Calculated properties

[HSE] magnesium metasilicate post-perovskite (Cmcm), Co replacing Mg (CoMg), 1 in 6: lattice constant a = 2.683 Å, lattice constant b = 9.136 Å, length of lattice vector c = 6.643 Å, average nearest-neighbor distance at the 8-coordinate dopant site = 2.209 Å, change in average atomic volume = 0.741 %
[HSE] Co1 Nb1 (Pmma): N(E) within ~0.4 eV of EF = 0.709 states/eV per atom
[HSE] Al2 As1 Ga2 P3(112̄0) surface (P3m1), 7.8 Å film: ionization potential (IP) = 6.1 eV
[PET-OMat-S (machine-learned potential)] Au1 Pt2 Sn4 (R3̄m): formation energy from the elements = -0.4 eV/atom
[r²SCAN] C4 Hf3 Si2 W3 (P3m1), Nb replacing Hf (NbHf) (site 2 of 3), 16.7% Nb: N(E) within ~0.4 eV of EF = 0.395 states/eV per atom
[HISS] Ag10 Cu1 Pd7 (Cm), middle pair: N(E) within ~0.4 eV of EF = 0.204 states/eV per atom
[r2SCAN+SOC] Au1 Cl1 Cs1 F2(010) surface (C2/m), 9.8 Å film: calculated minimum direct band gap = 1.165 eV
[DFT-LDA] Pd1 Si1 Sr1 (P2₁3) (remark: doubtful: it includes the strain energy of another functional's geometry): formation energy from the elements = -0.8 eV/atom
[HSE] lanthanum metaborate (LaB₃O₆) (C2/c), In replacing B (InB) (3-fold site), 1 in 12: calculated largest energy gap near the Fermi level = 5.986 eV, calculated gap between the highest occupied and lowest unoccupied levels = 5.986 eV
[r²SCAN] Ca1 Cu3 Pd1 Zn2 (Fmm2): volume = 15 A^3/atom
[HSE] Ga3 Rh1 Sc3 Si2 (P31m), Mg replacing Sc (MgSc), 1 in 9: N(E) within ~0.4 eV of EF = 0.217 states/eV per atom
[r²SCAN] As1 Ge1 Ru2 Sr1 (I4mm): formation energy from the elements = -0.7 eV/atom
[GGA-PBEsol] Al3 Co1 Ni1 Rh1 (P3m1), In replacing Al (InAl) (next to 6 Al, 3 Co, 2 Ni and 3 Rh), 16.7% In (remark: doubtful): total spin moment ms of the cell = 1.182 Bohr magnetons
[HSE] Ba5 Bi2 P1 (P1̄), C replacing P (CP), 1 in 4: N(E) within ~0.4 eV of EF = 0.456 states/eV per atom
[HSE] S1 Se3 Sn1 Ti1, neutral S vacancy (VS) (3-fold site) in a sheet, 36-atom cell (remark: doubtful): N(E) within ~0.4 eV of EF = 0.116 states/eV per atom
[HSE] F6 Pd1 Zn2 (P3̄1m), neutral Xe at an interstitial site (Xeᵢ), 27-atom cell (remark: doubtful: a missing or small moment may come from starting with too little spin, or none): N(E) within ~0.4 eV of EF = 0.000 states/eV per atom